DFT results

Formula & Case & Theory & Remark & Result \\
\hline
amorphous indium gallium zinc oxide with an atomic ratio of In:Ga:Zn = 3:1:2 & O atom (of a hydroxyl; neighbours Ga at 1.91 Å (which has 5 O), Zn at 2.02 Å (4 O); H at 0.989 Å; 0.99 Å from the defect) at interstitial H (charge -1; as a hydroxyl; nearest metals Zn at 2.3 Å, Ga at 2.4 Å, Zn at 2.7 Å, In at 2.8 Å and Ga at 2.8 Å) & r²SCAN ΔSCF & a learned potential made the glass; it may ionize in a larger cell; metals trap two of the electrons, and in HSE06 such forms are almost never as stable as charge +1; includes a lasting rearrangement of the glass; without the cell's charged background, about 0.2 eV higher per unit of positive charge & O 1s chemical shift in binding energy, referenced to the average of all O sites in the defect-free film 1.20 eV \\
vapor-phase conversion of AlH(CH₃)₂ and SiH₂Cl₂ into AlH(CH₃)Cl and SiH₂ClCH₃ by exchange of ligands & - & ωB97X-D3(BJ) & - & Δ_rS(298 K, 1 bar) 1.3 J/(mol K); zero-point energy difference (products minus reactants) 4.0 kJ/mol \\
amorphous In-Ga-Zn oxide (In:Ga:Zn = 3:2:1) & In atom (neighbours O at 2.10, 2.17, 2.24, 2.24, 2.25 and 2.40 Å; nearest metal Ga at 3.06 Å; 4.6 Å from the defect) at an O vacancy (charge +1; the missing O was bonded to 3 In and 1 Ga; nearest metals Ga at 1.8 Å, In at 2.3 Å, In at 2.6 Å, In at 2.7 Å and In at 3.7 Å) & LAK on r²SCAN geometries & a learned potential made the glass; this form is never the stable one in HSE06 & s contribution to the local spin moment in the PAW sphere 0.003 electrons; p-electron spin moment of the atom within its PAW sphere 0.002 electrons; d spin density integrated over the atom's PAW sphere 0.000 electrons \\
hydrogenated amorphous silicon carbide (SiC:H) with 42% H (modelled as Si40C44H60) & reaction Si-C + H2 → Si-H + H-C of one molecule with one Si-C bond, mean over 3 typical bonds & r²SCAN on r²SCAN+rVV10 geometries & barely checked against measurements; the glass is a bond-switching model; probably about 0.2 eV too low, to judge by coupled cluster on molecules & energy of the activated complex relative to the free gas and the bare glass 2.93 eV; ΔE‡ relative to the molecule's lowest minimum beside the bond 2.81 eV \\